rock-salt TiC: theory against experiment

### Bulk modulus
| source | value | notes |
|---|---|---|
| SevenNet-0 (machine-learned potential) | 271.5 GPa | calculated |
| PBE0 | 279 GPa | calculated |
| GGA-PBEsol | 266.8 GPa | calculated |
| DFT-LDA | 284.1 GPa | calculated |
| PET-OMat, Reuss's bound at 300 K, on a structure that the potential relaxed and DFT didn't | 234 GPa | calculated |
| r2SCAN+D4 | 267 GPa | calculated |
| PET-OMAD-S (machine-learned potential) | 276.9 GPa | calculated |
| optB88-vdW | 254.2 GPa | calculated |
| rev-vdW-DF2 | 259 GPa | calculated |
| HSE06+D3 | 296 GPa | calculated |
| HSE06 hybrid DFT | 277 GPa | calculated |
| r2SCAN meta-GGA | 263.6 GPa | calculated |
| the RPA on the bulk modulus (on r2SCAN's orbitals) | 260 GPa | calculated |
| GFN1-xTB (tight binding) | 272.7 GPa | calculated |
| experiment | 241 GPa | single crystal, 298 K |

### Transverse speed of sound
| source | value | notes |
|---|---|---|
| DFT-LDA | 6.216 km/s | calculated |
| GFN1-xTB (tight binding) | 5.262 km/s | calculated |
| MEAM (force field) | 5.835 km/s | calculated |
| WC | 6.201 km/s | calculated |
| optB88-vdW | 6.077 km/s | calculated |
| PET-MAD-S 1.6 (machine-learned potential) | 6.053 km/s | calculated |
| revPBE | 6.001 km/s | calculated |
| PBE+SOC | 6.047 km/s | calculated |
| r2SCAN meta-GGA | 6.283 km/s | calculated |
| MACE-MPA-0 (machine-learned potential) | 6.458 km/s | calculated |
| CHGNet 0.3.0 (machine-learned potential) | 4.586 km/s | calculated |
| SevenNet-0 (machine-learned potential) | 5.729 km/s | calculated |
| GGA-PBEsol | 6.155 km/s | calculated |
| GGA-PBE | 6.072 km/s | calculated |
| experiment | 6.1 km/s | ceramic, 96% dense, pulse-echo ultrasonic |

### Longitudinal speed of sound
| source | value | notes |
|---|---|---|
| BLYP | 9.797 km/s | calculated |
| WC | 10.25 km/s | calculated |
| GGA-PBE | 10.05 km/s | calculated |
| PBE+SOC | 10.01 km/s | calculated |
| r2SCAN+rVV10 | 10.36 km/s | calculated |
| LAK | 10.33 km/s | calculated |
| DFT-LDA | 10.35 km/s | calculated |
| GGA-PBEsol | 10.18 km/s | calculated |
| r2SCAN meta-GGA | 10.31 km/s | calculated |
| optB88-vdW | 10.07 km/s | calculated |
| SevenNet-0 (machine-learned potential) | 9.969 km/s | calculated |
| revPBE | 9.929 km/s | calculated |
| SevenNet-l3i5 (machine-learned potential) | 9.597 km/s | calculated |
| PET-MAD-S 1.6 (machine-learned potential) | 9.994 km/s | calculated |
| experiment | 10.09 km/s | ceramic, 96% dense, pulse-echo ultrasonic |
| experiment | 10.03 km/s | 298 K |